Simulation summary

- c-CH2CHCHCHCHCH adsorbed on the Si-terminated h-MoSi2(10-11) surface: rev-vdW-DF2 Bader charge on the adsorbate (net) -1.57 e, adsorbate-induced work function change, one adsorbate per 1.07 nm² -0.69 eV, highest harmonic vibrational frequency of the adsorbate 3070 cm⁻¹
- Si2Cl6/Ru(0001), clean surface, coverage 0.99 per nm², intact: r2SCAN+rVV10 (remark: at best metastable, as a reacted form is lower in r2SCAN+rVV10) Bader charge on the adsorbate (net, positive for electron loss) -0.10 e, Φ(with adsorbate) − Φ(without adsorbate) -0.93 eV
- CH3C(O)2CC(CH2)O/Rh(211) adsorption system: rev-vdW-DF2 Bader charge on the adsorbate (net) -1.36 e, adsorbate-induced work function change, one adsorbate per 1.07 nm² -0.20 eV, highest harmonic vibrational frequency of the adsorbate 3071 cm⁻¹
- CCHCHC/Mo(321) adsorption system: rev-vdW-DF2 Bader charge on the adsorbate (net) -2.04 e, adsorbate-induced work function change, one adsorbate per 1.11 nm² -0.18 eV, highest harmonic vibrational frequency of the adsorbate 3016 cm⁻¹
- SiH2(NEt2)2 adsorbed on hydroxylated monoclinic HfO2(-111), with 2.3 terminal OH, 2.3 bridging OH and 2.3 H2O per nm², coverage 0.57 per nm², intact: r2SCAN+rVV10 Bader charge on the adsorbate (net, positive for electron loss) 0.06 e, adsorption-induced vacuum level shift -0.45 eV
- adsorbed Mo(NH)Cl on β-phase Mo2N(001) with a mixed Mo–N termination: rev-vdW-DF2 Bader charge on the adsorbate (net) -0.66 e, adsorbate-induced work function change, one adsorbate per 1.08 nm² -0.18 eV, highest harmonic vibrational frequency of the adsorbate 3414 cm⁻¹
- adsorbed CH3N on Al/Rh-terminated RhAl(110): rev-vdW-DF2 Bader charge on the adsorbate (net) -1.26 e, adsorbate-induced work function change, one adsorbate per 1.01 nm² -0.38 eV, highest harmonic vibrational frequency of the adsorbate 2977 cm⁻¹
- CH2CN/NiSi(111) adsorption system (Ni/Si-terminated, precovered with 13.0 Si atoms nm⁻²), 1.16 nm² cell: rev-vdW-DF2 Bader charge on the adsorbate (net) -2.13 e, change in surface work function after adsorption -0.18 eV, highest harmonic vibrational frequency of the adsorbate 3121 cm⁻¹
- O-precovered Ir(111) (3.9 O per nm²) with adsorbed CCHCHC, 1.03 nm² cell: rev-vdW-DF2 Bader charge on the adsorbate (net) -0.64 e, change in surface work function after adsorption -0.63 eV, highest harmonic vibrational frequency of the adsorbate 3081 cm⁻¹
- Hf(NEtMe)4 adsorbed on bare monoclinic ZrO2(-111), coverage 0.75 per nm², intact: r2SCAN+rVV10 Bader charge on the adsorbate (net, positive for electron loss) 0.10 e, adsorption-induced vacuum level shift -0.52 eV
- GaEt3 adsorbed on bare Si0.5Ge0.5(100), with buckled dimers (p(2×2)), coverage 0.82 per nm², intact: r2SCAN+rVV10 (remark: one random arrangement of the alloy; at best metastable, as a reacted form is lower in r2SCAN+rVV10) Bader charge on the adsorbate (net, positive for electron loss) -0.14 e, adsorption-induced vacuum level shift -0.11 eV
- SiICH2CHCH2(ads) on NiSi2(111) with Si termination: rev-vdW-DF2 Bader charge on the adsorbate (net) -1.01 e, adsorbate-induced work function change, one adsorbate per 1.15 nm² -0.22 eV, highest harmonic vibrational frequency of the adsorbate 2976 cm⁻¹
- Mo(NtBu)2(NMe2)2 adsorbed on bare TiN(100), coverage 0.56 per nm², intact: r2SCAN+rVV10 Bader charge on the adsorbate (net, positive for electron loss) -1.48 e, Φ(with adsorbate) − Φ(without adsorbate) -0.15 eV
- amorphous Al2O3 bearing 7.2 OH per nm², with adsorbed TaCl5, coverage 0.90 per nm², intact: r2SCAN+rVV10 (remark: one small patch, and a learned potential made the glass; the surface is metastable, as it has a lower form; a bond of the surface opens) Bader charge on the adsorbate (net, positive for electron loss) -0.38 e, adsorption-induced vacuum level shift 1.50 eV
- aniline adsorbed on bare anatase TiO2(101), coverage 0.86 per nm², intact: r2SCAN+rVV10 Bader charge on the adsorbate (net, positive for electron loss) 0.12 e, adsorption-induced vacuum level shift -0.77 eV
- V(NEtMe)4 adsorbed on α-cristobalite SiO2(101) with 4.9 single silanols per nm², coverage 0.61 per nm², intact: r2SCAN+rVV10 Bader charge on the adsorbate (net, positive for electron loss) 0.11 e, adsorption-induced vacuum level shift -0.59 eV, magnitude of the net Hirshfeld spin moment on the adsorbate 1.03 μB
- adsorbed CoH(PF3)2 on Co/Si-terminated CoSi(100): rev-vdW-DF2 Bader charge on the adsorbate (net) -0.56 e, adsorbate-induced work function change, one adsorbate per 1.17 nm² 0.50 eV, highest harmonic vibrational frequency of the adsorbate 1223 cm⁻¹
- EtSH adsorbed on Si(100)-(2×1), with one H on each dimer atom, coverage 0.85 per nm², intact: r2SCAN+rVV10 Bader charge on the adsorbate (net, positive for electron loss) 0.00 e, adsorption-induced vacuum level shift -0.34 eV
- W(CO)6/Cu(111), clean surface, coverage 1.14 per nm², intact: r2SCAN+rVV10 (remark: at best metastable, as a reacted form is lower in r2SCAN+rVV10) Bader charge on the adsorbate (net, positive for electron loss) -0.46 e, Φ(with adsorbate) − Φ(without adsorbate) -0.18 eV
- CH3N(C)CH2CNCH3/Ni(111) adsorption system: rev-vdW-DF2 Bader charge on the adsorbate (net) -0.64 e, adsorbate-induced work function change, one adsorbate per 0.85 nm² -1.81 eV, highest harmonic vibrational frequency of the adsorbate 3043 cm⁻¹
- Ta(N(CH3)2)2 on Si-terminated TaSi2(10-12): rev-vdW-DF2 Bader charge on the adsorbate (net) 0.25 e, adsorbate-induced work function change, one adsorbate per 1.53 nm² -1.02 eV, highest harmonic vibrational frequency of the adsorbate 3004 cm⁻¹
- InMe3 adsorbed on bare cubic TaN(100), distorted, coverage 0.65 per nm², intact: r2SCAN+rVV10 (remark: the thin slab distorts; the surface is metastable, as it has a lower form; at best metastable, as a reacted form is lower in r2SCAN+rVV10) Bader charge on the adsorbate (net, positive for electron loss) -0.07 e, Φ(with adsorbate) − Φ(without adsorbate) -0.22 eV
- AlMe2Cl adsorbed on amorphous Si3N4 with 4.3 NH2 and 4.3 NH per nm², coverage 0.86 per nm², intact: r2SCAN+rVV10 (remark: one small patch, and a learned potential made the glass; the surface is metastable, as it has a lower form) Bader charge on the adsorbate (net, positive for electron loss) -0.01 e, adsorption-induced vacuum level shift 1.11 eV
- Ru(CH3CH(CH2)CH3)F4 surface species on the Al-terminated (100) facet of RuAl: rev-vdW-DF2 Bader charge on the adsorbate (net) -2.87 e, adsorbate-induced work function change, one adsorbate per 1.07 nm² 1.26 eV, highest harmonic vibrational frequency of the adsorbate 3021 cm⁻¹
- WHCp adsorbed on W(110): rev-vdW-DF2 Bader charge on the adsorbate (net) -0.23 e, adsorbate-induced work function change, one adsorbate per 1.14 nm² -0.78 eV, highest harmonic vibrational frequency of the adsorbate 3156 cm⁻¹
- N(CH3)2 adsorbed on Ni-terminated δ-Ni2Si(100) (axes b < a < c): rev-vdW-DF2 Bader charge on the adsorbate (net) -0.62 e, adsorbate-induced work function change, one adsorbate per 1.05 nm² -0.53 eV, highest harmonic vibrational frequency of the adsorbate 3022 cm⁻¹
- SiH(NMe2)3 adsorbed on Ge(100)-(2×1), with one H on each dimer atom, coverage 0.78 per nm², intact: r2SCAN+rVV10 Bader charge on the adsorbate (net, positive for electron loss) -0.02 e, adsorption-induced vacuum level shift -0.01 eV
- Ru(CO)2 adsorbate on Ru/Si-terminated RuSi(110) in the CsCl structure: rev-vdW-DF2 Bader charge on the adsorbate (net) -0.82 e, adsorbate-induced work function change, one adsorbate per 0.97 nm² 0.26 eV, highest harmonic vibrational frequency of the adsorbate 1933 cm⁻¹
- HF on GaN(10-10) with NH2 on all top Ga sites and H on all top N sites, one per site, coverage 1.01 per nm², intact: r2SCAN+rVV10 (remark: at best metastable, as a reacted form is lower in r2SCAN+rVV10) Bader charge on the adsorbate (net, positive for electron loss) -0.13 e, adsorption-induced vacuum level shift 0.53 eV
- ScHCl2 adsorbed on Al/Sc-terminated Al3Sc(111): rev-vdW-DF2 Bader charge on the adsorbate (net) -0.79 e, adsorbate-induced work function change, one adsorbate per 1.16 nm² 0.03 eV, highest harmonic vibrational frequency of the adsorbate 1059 cm⁻¹
- atomic H adsorbed on hydroxylated tetragonal SrTiO3(001), SrO-ended, with 3.3 OH that bridge two Sr and 3.3 lattice OH per nm², coverage 0.83 per nm²: r2SCAN+rVV10 (remark: the program warned about an electronic state; a self-trapped state could be lower; the gap nearly closes, so it's sensitive to the cell and method; the real surface's reconstruction is left out; the surface is metastable, as it has a lower form) Bader charge on the adsorbate (net, positive for electron loss) 0.59 e, adsorption-induced vacuum level shift -0.08 eV, magnitude of the net Hirshfeld spin moment on the adsorbate 0.00 μB
- Hf(NEtMe)4 adsorbed on bare β-Ga2O3(010), coverage 0.49 per nm², intact: r2SCAN+rVV10 (remark: partly dissociated, with a bond stretched by over 18%; the surface is metastable, as it has a lower form; a bond of the surface opens) Bader charge on the adsorbate (net, positive for electron loss) 0.45 e, adsorption-induced vacuum level shift -1.18 eV